Relaxed structures from a DFT study of Pd on Ge's site at the 90° Shockley partial in Ge (Fd-3m)

They can include metastable forms and reference structures, such as a clean host or a free molecule. Learned potentials proposed many of the starting structures, and made any amorphous part.

The defect in the dipole's cell (Ge575Pd), relaxed in r2SCAN:
576
Lattice="19.6782 -19.7375 0.0104 21.9969 19.7375 -0.0297 0 0 16.0607" pbc="T T T"
Ge 20.497 -16.854 0.013
Ge 22.779 -16.015 0.012
Ge 15.719 -13.585 0.008
Ge 22.692 -13.555 0.008
Ge 18.038 -12.747 0.011
Ge 24.971 -12.686 0.006
Ge 11.006 -10.308 0.013
Ge 18.016 -10.277 0.007
Ge 24.951 -10.241 0.003
Ge 20.34 -9.452 0.006
Ge 20.378 -6.988 0.006
Ge 27.286 -6.972 -0.003
Ge 15.732 -6.163 0.001
Ge 22.705 -6.161 0.002
Ge 29.594 -6.164 0.021
Ge 8.614 -6.146 0.007
Ge 36.329 -3.809 -0.008
Ge 15.837 -3.691 0.001
Ge 22.819 -3.699 0.001
Ge 29.671 -3.706 0.033
Ge 3.828 -2.876 0.02
Ge 18.211 -2.881 0.001
Ge 25.154 -2.871 -0.009
Ge 18.527 -0.427 0.007
Ge 1.125 0.416 0.032
Ge 35.48 2.779 -0.007
Ge 7.668 2.922 -0.005
Ge 21.153 2.869 -0.001
Ge 14.355 3.021 0.015
Ge 30.613 3.537 0.001
Ge 23.499 3.699 -0.004
Ge 37.787 3.682 -0.009
Ge 16.658 3.765 0.002
Ge 30.65 6.064 0.001
Ge 16.719 6.202 0.004
Ge 23.609 6.161 -0.005
Ge 32.991 6.915 -0.014
Ge 19.026 7.005 -0.003
Ge 25.95 6.972 -0.004
Ge 25.981 9.442 -0.006
Ge 12.156 9.467 -0.015
Ge 19.048 9.452 0
Ge 14.455 10.26 0.019
Ge 21.35 10.281 -0.008
Ge 28.315 10.256 0.004
Ge 21.315 12.738 -0.009
Ge 28.291 12.738 -0.008
Ge 16.723 13.497 -0.013
Ge 23.619 13.566 -0.012
Ge 23.522 16.026 -0.014
Ge 18.895 16.834 -0.015
Ge 3.49 -0.411 0.083
Ge 7.947 0.451 0.073
Ge 14.43 12.696 0.05
Ge 31.963 -2.865 0.162
Ge 13.923 0.643 0.273
Ge 32.648 -0.492 0.773
Ge 11.602 0.651 1.304
Ge 34.877 -0.65 1.836
Ge 11.037 3.004 1.841
Ge 12.199 -6.087 1.942
Ge 12.236 -3.579 1.875
Ge 24.35 0.405 1.936
Ge 8.713 7.072 1.937
Ge 17.03 -16.86 2.014
Ge 19.326 -16.019 2.021
Ge 19.226 -13.56 2.015
Ge 26.12 -13.521 1.998
Ge 14.497 -12.805 2.015
Ge 21.529 -12.732 2.013
Ge 14.499 -10.306 2.009
Ge 21.501 -10.274 2.01
Ge 28.378 -10.241 1.982
Ge 16.838 -9.467 2.017
Ge 30.69 -9.485 2.002
Ge 9.838 -9.444 2.022
Ge 23.804 -9.436 2.011
Ge 30.693 -7.063 2.009
Ge 16.877 -6.986 2.02
Ge 23.838 -6.984 2.01
Ge 9.845 -6.93 2.009
Ge 19.223 -6.171 2.015
Ge 26.148 -6.163 2.003
Ge 5.034 -3.686 2.032
Ge 19.335 -3.703 2.018
Ge 26.249 -3.709 2.004
Ge 35.255 -3.045 2.038
Ge 21.686 -2.875 2.006
Ge 28.561 -2.905 2.038
Ge 7.356 -2.826 2.042
Ge 14.68 -2.817 1.986
Ge 21.975 -0.42 1.988
Ge 28.839 -0.442 1.959
Ge 17.492 0.422 2.036
Ge 39.352 0.413 1.979
Ge 4.258 2.89 2.014
Ge 17.716 2.88 2.013
Ge 24.653 2.86 1.994
Ge 34.152 3.506 1.996
Ge 27.043 3.643 1.991
Ge 20.038 3.703 2.008
Ge 6.503 3.772 1.979
Ge 13.268 3.899 1.996
Ge 34.154 6.034 1.991
Ge 27.124 6.125 1.993
Ge 20.144 6.16 2.004
Ge 13.295 6.306 2.008
Ge 29.488 6.907 2.027
Ge 15.605 7.036 2.011
Ge 22.463 6.993 2.001
Ge 29.507 9.42 2.006
Ge 15.609 9.465 2.021
Ge 22.498 9.455 2.001
Ge 17.905 10.274 2.008
Ge 24.819 10.281 1.998
Ge 17.868 12.717 2.009
Ge 24.794 12.748 1.998
Ge 20.152 13.555 2
Ge 27.115 13.58 1.999
Ge 20.052 16.006 1.993
Ge 22.33 16.849 1.991
Ge 22.006 19.311 1.997
Ge 32.978 -6.259 2.094
Ge 15.177 -0.384 2.083
Ge 4.665 0.437 2.09
Ge 31.692 2.745 2.097
Ge 32.968 -3.828 2.152
Ge 7.08 -0.354 2.197
Ge 31.128 0.328 2.471
Ge 11.74 -0.355 3.608
Ge 11.131 -2.765 3.91
Ge 27.677 0.375 3.936
Ge 35.83 0.36 3.88
Ge 9.881 3.857 3.862
Ge 9.868 6.281 3.921
Ge 20.503 -16.85 4.029
Ge 22.782 -16.009 4.03
Ge 15.725 -13.584 4.018
Ge 22.685 -13.558 4.022
Ge 18.044 -12.75 4.022
Ge 24.972 -12.726 4.016
Ge 11.006 -10.308 4.025
Ge 18.021 -10.283 4.02
Ge 24.938 -10.281 4.014
Ge 20.342 -9.459 4.018
Ge 27.23 -9.461 3.998
Ge 13.334 -9.432 4.007
Ge 20.379 -6.997 4.018
Ge 27.239 -7.033 4.008
Ge 13.353 -6.926 3.985
Ge 29.548 -6.298 4.012
Ge 22.699 -6.164 4.016
Ge 8.683 -6.057 4.029
Ge 15.716 -6.132 4.025
Ge 29.579 -3.89 4.024
Ge 22.808 -3.707 4.012
Ge 15.793 -3.649 4.033
Ge 8.671 -3.533 4.022
Ge 3.8 -2.885 4.029
Ge 18.188 -2.864 4.028
Ge 25.13 -2.882 4.006
Ge 3.467 -0.421 4.036
Ge 25.359 -0.425 3.984
Ge 38.215 -0.436 3.962
Ge 1.137 0.424 4.012
Ge 20.872 0.415 4.029
Ge 28.159 2.812 4.034
Ge 35.488 2.825 3.978
Ge 14.291 2.911 3.98
Ge 21.16 2.87 4.012
Ge 7.615 3.019 4.014
Ge 16.604 3.71 4.016
Ge 23.506 3.699 4
Ge 37.807 3.685 3.988
Ge 16.697 6.165 4.016
Ge 23.617 6.167 4.002
Ge 32.995 6.919 4.005
Ge 19.007 6.979 4.011
Ge 25.961 6.983 3.997
Ge 12.156 7.074 4.013
Ge 19.038 9.43 4.01
Ge 12.153 9.494 4.019
Ge 25.999 9.462 4
Ge 14.466 10.248 4.036
Ge 21.339 10.269 4.01
Ge 28.338 10.294 4.006
Ge 21.307 12.727 4.007
Ge 28.338 12.794 4
Ge 16.731 13.507 4.035
Ge 23.608 13.556 4.004
Ge 23.504 16.014 3.998
Ge 18.913 16.845 4.008
Ge 36.357 -3.795 4.062
Ge 18.501 -0.41 4.083
Ge 14.035 0.447 4.064
Ge 30.601 3.572 4.132
Ge 30.64 6.079 4.071
Ge 14.453 12.672 4.067
Ge 31.809 -2.994 4.18
Ge 8.044 0.629 4.301
Ge 31.22 -0.652 4.756
Ge 10.356 0.641 5.341
Ge 28.905 -0.644 5.769
Ge 10.918 2.984 5.87
Ge 17.013 -16.863 6.035
Ge 19.315 -16.027 6.037
Ge 19.219 -13.567 6.034
Ge 26.117 -13.509 6.038
Ge 14.55 -12.744 6.026
Ge 21.524 -12.741 6.032
Ge 14.526 -10.265 6.013
Ge 21.49 -10.284 6.03
Ge 28.383 -10.255 6
Ge 23.793 -9.456 6.022
Ge 30.683 -9.459 6.035
Ge 9.837 -9.444 6.033
Ge 16.859 -9.448 6.025
Ge 16.893 -6.978 6.022
Ge 23.818 -7.009 6.024
Ge 30.683 -7.037 6.042
Ge 9.846 -6.938 6.032
Ge 19.235 -6.167 6.024
Ge 26.123 -6.204 6.017
Ge 12.194 -6.091 6.009
Ge 26.184 -3.768 6.02
Ge 5.015 -3.707 6.026
Ge 19.347 -3.705 6.023
Ge 12.225 -3.587 5.984
Ge 28.485 -3.025 6.006
Ge 21.694 -2.874 6.021
Ge 35.179 -2.928 6.03
Ge 7.318 -2.822 6.02
Ge 34.914 -0.455 5.966
Ge 21.982 -0.421 6.029
Ge 24.311 0.424 6.007
Ge 39.369 0.413 5.966
Ge 4.261 2.901 6.028
Ge 17.702 2.874 6.027
Ge 24.627 2.877 6.017
Ge 13.228 3.745 5.998
Ge 20.033 3.695 6.019
Ge 26.997 3.689 6.012
Ge 34.313 3.662 6.021
Ge 6.512 3.793 6.042
Ge 34.227 6.139 6.01
Ge 13.264 6.192 6.005
Ge 20.141 6.157 6.018
Ge 27.104 6.159 6.013
Ge 8.726 7.049 5.956
Ge 15.572 6.988 6.026
Ge 22.464 6.983 6.014
Ge 29.456 6.972 6.037
Ge 15.595 9.428 6.039
Ge 22.498 9.446 6.014
Ge 29.495 9.458 6.021
Ge 17.9 10.238 6.023
Ge 24.818 10.269 6.011
Ge 17.879 12.677 6.023
Ge 24.788 12.736 6.008
Ge 20.154 13.553 6.016
Ge 27.106 13.563 6.008
Ge 20.069 16.011 6.014
Ge 22.346 16.853 6.012
Ge 22.047 19.32 5.997
Ge 32.984 -6.27 6.082
Ge 32.961 -3.85 6.132
Ge 14.638 -2.815 6.067
Ge 6.796 -0.382 6.13
Ge 4.489 0.432 6.072
Ge 17.326 0.428 6.097
Ge 31.988 2.801 6.118
Ge 14.898 -0.346 6.203
Ge 32.637 0.39 6.414
Ge 10.226 -0.388 7.62
Ge 27.908 0.354 7.843
Ge 10.855 -2.801 7.916
Ge 9.884 3.844 7.912
Ge 20.497 -16.854 8.049
Ge 22.778 -16.016 8.045
Ge 15.73 -13.568 8.042
Ge 22.689 -13.558 8.04
Ge 18.048 -12.738 8.044
Ge 24.968 -12.691 8.037
Ge 11.008 -10.298 8.043
Ge 18.02 -10.27 8.04
Ge 24.946 -10.248 8.033
Ge 13.345 -9.455 8.023
Ge 20.342 -9.449 8.038
Ge 27.248 -9.43 8.008
Ge 13.38 -6.966 8
Ge 20.377 -6.986 8.038
Ge 27.272 -6.989 8.024
Ge 15.735 -6.159 8.033
Ge 22.702 -6.161 8.034
Ge 29.58 -6.189 8.045
Ge 8.614 -6.144 8.038
Ge 36.334 -3.8 8.009
Ge 8.531 -3.665 8.028
Ge 15.84 -3.688 8.034
Ge 22.81 -3.699 8.035
Ge 18.214 -2.878 8.034
Ge 25.14 -2.874 8.025
Ge 18.53 -0.426 8.043
Ge 25.501 -0.426 7.953
Ge 38.337 -0.437 7.997
Ge 20.868 0.415 8.026
Ge 36.031 0.375 7.955
Ge 28.197 2.822 7.976
Ge 35.516 2.817 8.036
Ge 7.667 2.921 8.025
Ge 21.149 2.869 8.03
Ge 14.355 3.021 8.046
Ge 30.61 3.604 8.035
Ge 23.493 3.701 8.027
Ge 37.819 3.703 8.028
Ge 16.658 3.765 8.033
Ge 30.642 6.102 8.023
Ge 16.719 6.202 8.035
Ge 23.606 6.163 8.026
Ge 9.861 6.267 7.965
Ge 32.996 6.934 8.015
Ge 12.159 7.041 8.009
Ge 19.027 7.002 8.03
Ge 25.946 6.977 8.024
Ge 19.05 9.448 8.033
Ge 25.98 9.447 8.023
Ge 12.157 9.465 8.016
Ge 14.461 10.249 8.048
Ge 21.351 10.281 8.024
Ge 28.312 10.266 8.031
Ge 21.317 12.738 8.024
Ge 28.29 12.744 8.022
Ge 16.726 13.503 8.015
Ge 23.62 13.566 8.021
Ge 23.524 16.027 8.022
Ge 18.901 16.834 8.015
Ge 29.618 -3.743 8.051
Ge 3.829 -2.876 8.055
Ge 3.49 -0.412 8.123
Ge 1.122 0.416 8.079
Ge 7.946 0.451 8.103
Ge 14.441 12.68 8.077
Ge 31.933 -2.996 8.172
Ge 13.925 0.642 8.304
Ge 32.501 -0.65 8.662
Ge 11.603 0.651 9.334
Ge 34.778 -0.637 9.782
Ge 12.236 -3.577 9.906
Ge 11.038 3.004 9.872
Ge 19.226 -13.561 10.05
Ge 26.12 -13.521 10.029
Ge 14.497 -12.801 10.048
Ge 21.529 -12.732 10.046
Ge 14.5 -10.302 10.04
Ge 21.501 -10.273 10.042
Ge 28.376 -10.242 10.013
Ge 16.839 -9.465 10.05
Ge 30.687 -9.487 10.034
Ge 23.805 -9.435 10.042
Ge 30.686 -7.065 10.041
Ge 23.838 -6.983 10.041
Ge 9.846 -6.928 10.041
Ge 19.225 -6.169 10.049
Ge 26.148 -6.162 10.032
Ge 12.2 -6.084 9.974
Ge 26.247 -3.708 10.033
Ge 35.23 -3.027 10.032
Ge 21.689 -2.873 10.045
Ge 14.681 -2.816 10.018
Ge 21.985 -0.419 10.031
Ge 28.781 -0.438 9.963
Ge 24.362 0.408 9.985
Ge 39.332 0.41 10.044
Ge 4.259 2.89 10.046
Ge 17.717 2.881 10.045
Ge 24.653 2.863 10.02
Ge 34.156 3.52 10.029
Ge 20.039 3.702 10.041
Ge 27.04 3.652 10.009
Ge 6.503 3.772 10.011
Ge 13.268 3.899 10.027
Ge 34.153 6.045 10.019
Ge 27.123 6.133 10.018
Ge 20.146 6.159 10.037
Ge 13.296 6.307 10.04
Ge 29.482 6.932 10.047
Ge 15.606 7.035 10.044
Ge 22.465 6.993 10.034
Ge 8.713 7.071 9.969
Ge 29.504 9.434 10.034
Ge 22.5 9.455 10.034
Ge 17.905 10.277 10.039
Ge 24.821 10.28 10.031
Ge 17.867 12.72 10.038
Ge 24.796 12.748 10.031
Ge 20.151 13.556 10.033
Ge 27.117 13.58 10.033
Ge 20.049 16.008 10.027
Ge 22.327 16.849 10.028
Ge 21.994 19.31 10.048
Ge 17.031 -16.861 10.058
Ge 19.327 -16.019 10.057
Ge 9.838 -9.44 10.052
Ge 16.879 -6.984 10.052
Ge 32.979 -6.296 10.12
Ge 5.036 -3.687 10.066
Ge 19.337 -3.7 10.054
Ge 28.558 -2.901 10.064
Ge 7.357 -2.826 10.074
Ge 15.179 -0.383 10.116
Ge 4.67 0.437 10.123
Ge 17.494 0.423 10.07
Ge 31.681 2.794 10.107
Ge 15.611 9.464 10.055
Ge 32.973 -3.876 10.173
Ge 7.083 -0.353 10.229
Ge 31.07 0.381 10.299
Ge 11.741 -0.354 11.638
Ge 11.131 -2.765 11.941
Ge 35.657 0.308 11.945
Ge 9.883 3.856 11.894
Ge 24.977 -12.718 12.047
Ge 24.945 -10.27 12.045
Ge 13.332 -9.436 12.039
Ge 27.239 -9.446 12.028
Ge 20.382 -6.997 12.05
Ge 27.254 -7.01 12.038
Ge 13.353 -6.927 12.016
Ge 29.565 -6.263 12.045
Ge 22.705 -6.161 12.049
Ge 22.821 -3.703 12.047
Ge 25.149 -2.877 12.044
Ge 25.405 -0.422 12.028
Ge 38.12 -0.443 12.002
Ge 1.143 0.426 12.046
Ge 27.739 0.385 12.002
Ge 28.163 2.833 12.046
Ge 35.45 2.793 12.021
Ge 14.291 2.911 12.011
Ge 21.165 2.87 12.044
Ge 7.616 3.02 12.044
Ge 16.604 3.712 12.048
Ge 23.513 3.697 12.032
Ge 37.779 3.663 12.021
Ge 16.697 6.166 12.049
Ge 23.621 6.165 12.035
Ge 9.869 6.282 11.953
Ge 32.99 6.913 12.038
Ge 19.008 6.981 12.042
Ge 25.965 6.98 12.028
Ge 12.156 7.075 12.044
Ge 19.037 9.433 12.041
Ge 26.001 9.46 12.032
Ge 21.34 10.27 12.041
Ge 28.34 10.291 12.039
Ge 21.306 12.727 12.039
Ge 28.339 12.791 12.035
Ge 23.608 13.554 12.036
Ge 23.502 16.012 12.031
Ge 18.894 16.849 12.037
Ge 20.506 -16.848 12.063
Ge 22.785 -16.006 12.063
Ge 15.711 -13.602 12.052
Ge 22.689 -13.552 12.053
Ge 18.033 -12.759 12.054
Ge 11.006 -10.31 12.055
Ge 18.017 -10.29 12.052
Ge 20.341 -9.461 12.05
Ge 8.684 -6.058 12.06
Ge 15.715 -6.133 12.057
Ge 29.618 -3.839 12.054
Ge 36.332 -3.78 12.071
Ge 15.792 -3.649 12.065
Ge 8.671 -3.534 12.054
Ge 3.799 -2.886 12.062
Ge 18.188 -2.864 12.061
Ge 3.471 -0.421 12.069
Ge 18.504 -0.41 12.118
Ge 14.034 0.447 12.094
Ge 20.878 0.414 12.067
Ge 30.634 6.094 12.081
Ge 12.151 9.496 12.051
Ge 14.464 10.248 12.072
Ge 14.445 12.674 12.107
Ge 16.719 13.516 12.057
Ge 31.863 -2.956 12.174
Ge 30.585 3.593 12.159
Ge 8.048 0.631 12.331
Ge 31.466 -0.508 12.553
Ge 10.358 0.642 13.373
Ge 29.102 -0.577 13.799
Ge 10.92 2.985 13.902
Ge 14.512 -10.289 14.043
Ge 28.382 -10.251 14.031
Ge 26.147 -6.175 14.049
Ge 12.193 -6.095 14.039
Ge 12.223 -3.588 14.014
Ge 28.556 -2.959 14.048
Ge 7.319 -2.822 14.05
Ge 24.337 0.418 14.044
Ge 39.341 0.404 13.978
Ge 24.637 2.874 14.048
Ge 13.229 3.746 14.028
Ge 20.036 3.696 14.049
Ge 27.007 3.682 14.044
Ge 34.191 6.081 14.041
Ge 13.265 6.193 14.036
Ge 20.143 6.158 14.049
Ge 27.108 6.153 14.046
Ge 22.467 6.983 14.044
Ge 8.726 7.051 13.987
Ge 22.499 9.446 14.045
Ge 24.821 10.266 14.042
Ge 17.871 12.686 14.048
Ge 24.789 12.734 14.039
Ge 20.149 13.554 14.044
Ge 27.108 13.561 14.04
Ge 20.055 16.011 14.042
Ge 22.336 16.852 14.039
Ge 22.032 19.319 14.015
Ge 17.001 -16.87 14.064
Ge 19.306 -16.031 14.067
Ge 19.217 -13.569 14.064
Ge 26.118 -13.506 14.069
Ge 14.52 -12.779 14.057
Ge 21.524 -12.739 14.062
Ge 21.496 -10.279 14.06
Ge 9.837 -9.452 14.065
Ge 16.848 -9.462 14.055
Ge 30.679 -9.456 14.065
Ge 23.802 -9.445 14.052
Ge 16.888 -6.987 14.052
Ge 23.836 -6.992 14.055
Ge 30.677 -7.03 14.076
Ge 9.845 -6.942 14.063
Ge 32.967 -6.251 14.116
Ge 19.232 -6.172 14.055
Ge 5.017 -3.708 14.058
Ge 19.347 -3.708 14.053
Ge 26.241 -3.729 14.052
Ge 35.173 -2.953 14.069
Ge 21.697 -2.875 14.053
Ge 14.635 -2.816 14.097
Ge 34.69 -0.523 14.055
Ge 21.998 -0.422 14.063
Ge 4.497 0.433 14.1
Ge 17.322 0.428 14.126
Ge 31.886 2.637 14.088
Ge 4.264 2.902 14.058
Ge 17.704 2.874 14.058
Ge 34.219 3.571 14.051
Ge 6.515 3.795 14.073
Ge 29.465 6.949 14.074
Ge 15.572 6.991 14.058
Ge 15.593 9.432 14.074
Ge 29.498 9.445 14.055
Ge 17.896 10.244 14.05
Ge 32.94 -3.822 14.18
Ge 6.801 -0.381 14.159
Ge 14.895 -0.346 14.233
Pd 32.42 0.28 14.554
Ge 10.226 -0.388 15.651
Ge 10.855 -2.803 15.947
Ge 27.977 0.348 15.877
Ge 9.885 3.845 15.942
Ge 27.253 -9.418 16.04
Ge 13.377 -6.971 16.029
Ge 25.544 -0.429 15.989
Ge 38.311 -0.44 16.004
Ge 35.977 0.336 15.961
Ge 20.863 0.415 16.048
Ge 28.199 2.817 16.019
Ge 9.861 6.269 15.995
Ge 12.159 7.042 16.038
Ge 13.341 -9.464 16.053
Ge 8.53 -3.666 16.057
